Computed values

According to harmonic transition-state theory on RPBE//rev-vdW-DF2, CH₃C(O)NCH* + O* -> CH₃C(O)NC* + OH* on Ru (0001) has a 200 °C forward rate constant per site at unit coverages, log10(k/s⁻¹) of -2.2, a 300 °C forward rate constant per site at unit coverages, log10(k/s⁻¹) of 0.7, a 400 °C forward rate constant per site at unit coverages, log10(k/s⁻¹) of 2.7 and a base-10 logarithm of the per-site reverse rate constant in s⁻¹ at 300 °C and unit coverages of 1.6.
At the harmonic transition-state theory on optB88-vdW//rev-vdW-DF2 level, the reaction Si2H6* → 2 SiH3* on Mo(111) (remark: the same calculation in rev-vdW-DF2 missed its lab check on barriers; it probably has a faster way to split) shows a log10 k_f(200 °C) in s⁻¹ of 12.0, a log10 k_f(300 °C) in s⁻¹ of 12.1, a log10 k_f(400 °C) in s⁻¹ of 12.2, a base-10 logarithm of the per-site reverse rate constant in s⁻¹ at 300 °C and unit coverages of -12.8 and a base-10 logarithm of the reactive sticking coefficient at 300 °C of 0.0.